[DFT-PBEsol] hexagonal sodium phosphide: elastic constant C33 = 63.65 GPa, elastic constant C44 = 11.55 GPa, Poisson's ratio (Hill average) = 0.251, longitudinal speed of sound in a polycrystal = 5.137 km/s, transverse speed of sound in a polycrystal = 2.963 km/s, elastic Debye temperature = 345.0 K